Computed values

At the a learned potential level, ordered K0.5Na0.5NO3 (#160) (pair: K Na) shows a height of the lowest other order in the smallest cells, or in any if it lies clearly below the crystal, by a learned potential, in cells that it relaxed and DFT didn't of 0.0 meV per atom.